the As(01-12)/ZrS2 monolayer contact was studied in r2SCAN+rVV10 with HSE06 band edges (remark: this method failed a lab check: a barrier's change between two contacts, against spectra), where its n-type Schottky barrier height equals 0.262 eV and its p-type Schottky barrier height equals 1.72 eV. the ThO2(111) (fluorite type)–In(101) interface was studied in r2SCAN+rVV10 with HSE06 band edges, where its n-type Schottky barrier height equals 2.14 eV. Fm-3m VN(100) on Pca21 CoAsS(010) was studied in r2SCAN+rVV10 with HSE06 band edges (remark: this method failed a lab check: a barrier's change between two metals on one substrate), where its n-type Schottky barrier height equals 0.814 eV and its p-type Schottky barrier height equals 0.971 eV. Within r2SCAN+rVV10 with HSE06 band edges, cubic BAs(110) covered by α-W(110) (remark: this method failed a lab check: a barrier's change between two metals on one substrate) is found to have an n-type Schottky barrier height of 1.08 eV and a p-type Schottky barrier height of 0.674 eV. tetragonal PdSe(100) covered by bct In(001) was studied in r2SCAN+rVV10 with HSE06 band edges (remark: this method failed a lab check: a barrier's change between two metals on one substrate), where its n-type Schottky barrier height equals 0.174 eV and its p-type Schottky barrier height equals 0.734 eV. monolayer antimonene on MoSi2(110) was studied in r2SCAN+rVV10 with HSE06 band edges (remark: this method failed a lab check: a barrier's change between two contacts, against spectra), where its n-type Schottky barrier height equals 0.601 eV and its p-type Schottky barrier height equals 0.868 eV. Within r2SCAN+rVV10 with HSE06 band edges, orthorhombic SrSnO3(010) covered by perovskite Ti3AlN(100) (remark: this method failed a lab check: a barrier's change between two metals on one substrate) is found to have an n-type Schottky barrier height of 0.164 eV and a p-type Schottky barrier height of 3.41 eV. Within r2SCAN+rVV10 with HSE06 band edges, B3 BeTe(110) covered by hexagonal Ti(10-11) (remark: this method failed a lab check: a barrier's change between two metals on one substrate) is found to have an n-type Schottky barrier height of 1.13 eV and a p-type Schottky barrier height of 1.26 eV. Within r2SCAN+rVV10 with HSE06 band edges, Pnma TiSi(001) on Fd-3m C(111), fit 4 (remark: this method failed a lab check: a barrier's change between two metals on one substrate) is found to have an n-type Schottky barrier height of 4.06 eV and a p-type Schottky barrier height of 1.25 eV. Within r2SCAN+rVV10 with HSE06 band edges, cubic BaSnO3(100) covered by hexagonal AuSn(10-11) (remark: this method failed a lab check: a barrier's change between two metals on one substrate) is found to have an n-type Schottky barrier height of 0.0173 eV and a p-type Schottky barrier height of 2.57 eV. cubic AlSb(110) covered by B2 PrCd(110) was studied in r2SCAN+rVV10 with HSE06 band edges (remark: this method failed a lab check: a barrier's change between two metals on one substrate; 4f levels left out), where its n-type Schottky barrier height equals 0.782 eV and its p-type Schottky barrier height equals 0.772 eV. Fm-3m Ir2P(100) on Fm-3m CaS(100) was studied in r2SCAN+rVV10 with HSE06 band edges (remark: this method failed a lab check: a barrier's change between two metals on one substrate), where its n-type Schottky barrier height equals 0.958 eV and its p-type Schottky barrier height equals 2.44 eV. Within r2SCAN+rVV10 with HSE06 band edges, rhombohedral Al2O3(0001) covered by face-centered cubic Au(110), coincidence cell 3 (remark: this method failed a lab check: a barrier's change between two metals on one substrate) is found to have an n-type Schottky barrier height of 5.37 eV and a p-type Schottky barrier height of 2.82 eV. In experiments on Au on Al2O3 (amorphous), the Schottky barrier for electrons is 4.1 eV (ALD film on (100) Si, not crystallized, internal photoemission). P63/mcm Ti5Si3(0001) on P63/m Si3N4(0001) was studied in r2SCAN+rVV10 with HSE06 band edges (remark: this method failed a lab check: a barrier's change between two metals on one substrate), where its n-type Schottky barrier height equals 3.54 eV and its p-type Schottky barrier height equals 2.25 eV. Within r2SCAN+rVV10 with HSE06 band edges, tetragonal ZnF2(100) covered by full-Heusler Co2FeAl(110) (remark: this method failed a lab check: a barrier's change between two metals on one substrate) is found to have an n-type Schottky barrier height of 2.09 eV and a p-type Schottky barrier height of 4.06 eV. Within r2SCAN+rVV10 with HSE06 band edges, cubic BaO(100) covered by face-centered cubic Ag(100), coincidence cell 2 (remark: this method failed a lab check: a barrier's change between two metals on one substrate) is found to have an n-type Schottky barrier height of 1.22 eV and a p-type Schottky barrier height of 2.01 eV. B1 MgO(100) covered by orthorhombic ZrSi(010) was studied in r2SCAN+rVV10 with HSE06 band edges (remark: this method failed a lab check: a barrier's change between two metals on one substrate), where its n-type Schottky barrier height equals 3.66 eV and its p-type Schottky barrier height equals 3.04 eV. Within r2SCAN+rVV10 with HSE06 band edges, cubic MgAl2O4(111) covered by hexagonal Be(0001), coincidence cell 2 (remark: this method failed a lab check: a barrier's change between two metals on one substrate) is found to have an n-type Schottky barrier height of 3.83 eV and a p-type Schottky barrier height of 3.44 eV. the Ta2Se/SnS2 monolayer contact was studied in r2SCAN+rVV10 with HSE06 band edges (remark: this method failed a lab check: a barrier's change between two contacts, against spectra), where its n-type Schottky barrier height equals 0.209 eV and its p-type Schottky barrier height equals 2.25 eV. Within r2SCAN+rVV10 with HSE06 band edges, P42/mnm RuO2(100) on P42/mnm MgTa2O6(100) (remark: this method failed a lab check: a barrier's change between two metals on one substrate) is found to have an n-type Schottky barrier height of 1.97 eV and a p-type Schottky barrier height of 2.47 eV. Within r2SCAN+rVV10 with HSE06 band edges, the Sc(0001)/WSe2 monolayer contact (remark: the sheet didn't stay whole; this method failed a lab check: a barrier's change between two contacts, against spectra) is found to have an n-type Schottky barrier height of 0.540 eV and a p-type Schottky barrier height of 1.21 eV. Within r2SCAN with HSE06 band edges, the Li/SiGe(110) contact is found to have an n-type Schottky barrier height of 0.419 eV and a p-type Schottky barrier height of 0.615 eV. monolayer GeSe on Nb(110) was studied in r2SCAN+rVV10 with HSE06 band edges (remark: the sheet didn't stay whole; this method failed a lab check: a barrier's change between two contacts, against spectra), where its n-type Schottky barrier height equals 0.925 eV and its p-type Schottky barrier height equals 0.945 eV. trigonal MgO2H2(0001) covered by face-centered cubic Pt(111) was studied in r2SCAN+rVV10 with HSE06 band edges (remark: this method failed a lab check: a barrier's change between two metals on one substrate), where its n-type Schottky barrier height equals 5.58 eV and its p-type Schottky barrier height equals 0.963 eV.